Calculated properties

ion-pair production in the gas phase (e + BH2(NCO) → BH2⁺ + NCO⁻ + e) | r2SCAN-D4//ωB97X-D3(BJ) (remark: not checked against measurements) | thermodynamic energy threshold E_thr at 0 K: 10.92 eV
a-HfO2 surface covered with fluorine at 6.7 atoms/nm², reaction F* + BuSH → SBu* + HF (BuSH = butanethiol), 1.19 nm² cell | r2SCAN+rVV10 (remark: this method missed its lab check on barriers; includes a rearrangement of the surface; one patch of a glass that a learned potential made; the slab has a lower form) | reaction barrier from the adsorbed state: 1.38 eV